Simulation summary

Formula  Symmetry  Theory  Density of states within about 0.4 eV of the Fermi level [states/eV per atom]
CoVSi  #62  DFT-LDA  0.768
TaTiSr2O6  #225  HSE06 hybrid DFT  0.191